Calculated properties

1. Al2MnV (space group F-43m): r2SCAN harmonic average of the effective mass of holes over crystal directions 0.511 m_e
2. Mg5Se4Te (space group R3m): BEEF-vdW harmonic average of the effective mass of holes over crystal directions 0.537 m_e
3. BaCaW2O8 (space group I-4): mBJ (remark: doubtful) harmonic average of the effective mass of holes over crystal directions 3.000 m_e
4. Ga2SeS4 (space group C2/m): rVV10 harmonic average of the effective mass of holes over crystal directions 0.745 m_e, polycrystalline shear modulus in the Voigt-Reuss-Hill approximation 14.41 GPa, Young's modulus E in the Hill approximation 35.94 GPa, frequency of the highest optical mode at Γ in the computed cell 385.0 cm^-1, Poisson's ratio from the Hill-averaged bulk and shear moduli 0.247
5. Ga2InN6Y3 (space group C2/m): r2SCAN harmonic average of the effective mass of holes over crystal directions 0.579 m_e
6. H6NaOsSc (space group F-43m): PBEsol harmonic average of the effective mass of holes over crystal directions 4.662 m_e, polycrystalline shear modulus in the Voigt-Reuss-Hill approximation 51.40 GPa, Young's modulus E in the Hill approximation 127.0 GPa, stiffness matrix element C11 152.8 GPa, stiffness matrix element C12 43.35 GPa
7. AlBr6CdRb (space group P312): LDA (remark: doubtful) harmonic average of the effective mass of holes over crystal directions 1.879 m_e
8. Al2As3Ga (space group C222_1): PBEsol+D3(BJ) harmonic average of the effective mass of holes over crystal directions 0.197 m_e
9. Ag2AlInSe6Zn2 (space group P1): r2SCAN+D3(BJ)-ATM harmonic average of the effective mass of holes over crystal directions 0.904 m_e, enthalpy of mixing ΔH_mix from the Cm end members AgZnInSe3 and AgZnAlSe3 1.354 meV/atom
10. Cd2S2TeZn (space group I-4m2): PBEsol (remark: doubtful) harmonic average of the effective mass of holes over crystal directions 0.509 m_e
11. In2N6Sc3Y (space group P2/m): rVV10 harmonic average of the effective mass of holes over crystal directions 0.350 m_e
12. ZnTiN2 (space group I-42d): GLLB-SC harmonic average of the effective mass of holes over crystal directions 1.077 m_e
13. HgS2Se2Zn3 (space group Cmm2): r2SCAN harmonic average of the effective mass of holes over crystal directions 0.296 m_e
14. CaCu2O4Si (space group I-42m): optB88-vdW (remark: doubtful) harmonic average of the effective mass of holes over crystal directions 2.789 m_e
15. C2MgN2S2 (space group P2_1/c): rVV10 (remark: doubtful) harmonic average of the effective mass of holes over crystal directions 2.251 m_e
16. BeP4PbSnZn (space group I-4): PBEsol (remark: doubtful: the gap is so narrow that the bands may be inverted) harmonic average of the effective mass of holes over crystal directions 0.125 m_e